| crystal | symmetry | functional | highest hole effective mass in any crystal direction [m0] | separation ΔE between the top valence band and the next lower band at the hole band edge [eV] | minimum energy separation to the next conduction band for states near the CBM [eV] | minimum VB1–VB2 splitting over states near the VBM [eV] |
|---|---|---|---|---|---|---|
| Rb₂Al₂Sb₂O₇ | P-3m1 | DFT (r2SCAN) | 7.67 | 0.39 | 1.28 | 0.06 |